Calculated properties

| Crystal | Symmetry | Case | Theory | Result |
|---|---|---|---|---|
| Cd2ZnCl6 | C2/m | -0.8% biaxial strain in the (010) plane | PET-MAD-S 1.6+D3(BJ) (machine-learned potential) | strain energy 0.477 meV/atom; average in-plane stress (tensile positive) -0.412 GPa |
| InAlO3 | P63/mmc | - | PBE | ρ 5.616 g/cm3; nearest-neighbor distance averaged over all atoms 1.956 Å; lattice parameter along the a axis 3.284 Å; lattice parameter c 12.02 Å; average In-site bond length (6 nearest neighbors) 2.195 Å |